Computed values

Mn3FePd4 in P2/m, +1% biaxial strain in the (001) plane, other dimensions held
functional: PET-OMat-S (machine-learned potential)
energy relative to the unstrained structure: 2.613 meV/atom
average of the two in-plane principal stresses (tension taken as positive): 2.776 GPa

intermetallic Fe<sub>3</sub>Al in Fm-3m, -2.4% strain applied along the [111] axis
functional: MEAM (force field)
energy relative to the unstrained structure: 5.968 meV/atom
σ<sub>uniaxial</sub> (tensile > 0): -6.856 GPa

intermetallic Nb<sub>2</sub>MoIr<sub>3</sub>Co<sub>6</sub> in Pmmm, +2.4% biaxial strain parallel to (001)
functional: PET-OMat-S (machine-learned potential)
energy relative to the unstrained structure: 16.45 meV/atom
average of the two in-plane principal stresses (tension taken as positive): 8.163 GPa

SrSnO3 in Imma, +2.4% uniaxial strain along [010]
functional: DFT-PBEsol
energy relative to the unstrained structure: 4.637 meV/atom
σ<sub>uniaxial</sub> (tensile > 0): 4.739 GPa

SSe<sub>2</sub> in P1, -3.6% biaxial strain parallel to (001)
functional: r2SCAN+D3(BJ)
energy relative to the unstrained structure: 5.969 meV/atom
average of the two in-plane principal stresses (tension taken as positive): -0.922 GPa

Sc<sub>2</sub>CoAs (scandium cobalt arsenide) in Amm2, +1.2% biaxial strain parallel to (010)
functional: hybrid DFT (HSE06)
energy relative to the unstrained structure: 3.779 meV/atom
average of the two in-plane principal stresses (tension taken as positive): 2.908 GPa

C<sub>4</sub>H<sub>8</sub>N<sub>2</sub>O<sub>4</sub> in C2/m, under +3.6% shear between [100] and [010]
functional: PET-MAD-S 1.6+D3(BJ) (machine-learned potential)
energy relative to the unstrained structure: 0.452 meV/atom
tangential stress: 0.429 GPa

Mg2Ir2Ga3 in C2/m, -2.4% biaxial strain in the (001) plane
functional: PET-OMat-S (machine-learned potential)
energy relative to the unstrained structure: 8.387 meV/atom
average of the two in-plane principal stresses (tension taken as positive): -3.383 GPa

Na<sub>3</sub>GaI<sub>4</sub> (sodium gallium iodide) in I4/mmm, +3% strain applied along the [110] axis
functional: AM05
energy relative to the unstrained structure: 1.704 meV/atom
σ<sub>uniaxial</sub> (tensile > 0): 0.522 GPa

In<sub>2</sub>TaNbO<sub>8</sub> (indium tantalum niobium oxide) in P2, -2.4% biaxial strain parallel to (010)
functional: DFT-PBEsol
energy relative to the unstrained structure: 12.65 meV/atom
average of the two in-plane principal stresses (tension taken as positive): -6.781 GPa

BaBi<sub>2</sub>Al<sub>2</sub>O<sub>7</sub> (barium bismuth aluminum oxide) in R32, -2% strain applied along the [0001] axis
functional: SevenNet-0 (machine-learned potential)
energy relative to the unstrained structure: 1.530 meV/atom
σ<sub>uniaxial</sub> (tensile > 0): -1.324 GPa

FIPb, two-dimensional crystal, +2% in-plane uniaxial strain perpendicular to the shortest lattice vector
functional: DFT-PBEsol
energy relative to the unstrained structure: 1.353 meV/atom
uniaxial stress (tension positive): 0.862 N/m

Ba<sub>3</sub>SrNi<sub>4</sub>O<sub>8</sub> (barium strontium nickel oxide) in Imm2, -1% strain applied along the [001] axis
functional: rigid-ion Morse (force field)
remark: doubtful: it relaxed to a cell whose proportions differ from the given one's by over 8%
energy relative to the unstrained structure: 0.371 meV/atom
σ<sub>uniaxial</sub> (tensile > 0): -0.706 GPa

scheelite-type CaMoO4 in I41/a, +2% biaxial strain in the (001) plane
functional: SevenNet-0 (machine-learned potential)
energy relative to the unstrained structure: 4.128 meV/atom
average of the two in-plane principal stresses (tension taken as positive): 2.328 GPa

IO<sub>6</sub>SrTl in P312, -2% strain applied along the [1-100] axis
functional: PET-OMAD-S+D3(BJ) (machine-learned potential)
energy relative to the unstrained structure: 1.727 meV/atom
σ<sub>uniaxial</sub> (tensile > 0): -1.764 GPa

Al<sub>2</sub>Ba<sub>2</sub>O<sub>9</sub>SnSr in P-3m1, +1.5% biaxial strain parallel to (0001)
functional: DFT (r2SCAN)
energy relative to the unstrained structure: 5.027 meV/atom
average of the two in-plane principal stresses (tension taken as positive): 4.600 GPa